First-principles data

Formula & Symmetry & Method & Reflectance at 450 nm [%] & Reflectance at 550 nm [%] & Reflectance at 633 nm [%] & Reflectance at 650 nm [%] \\
\hline
hexagonal Ba$_2$RhCuSb$_2$ & P$\bar{6}$m2 & r2SCAN+rVV10 & 33 & 36 & 40 & 42 \\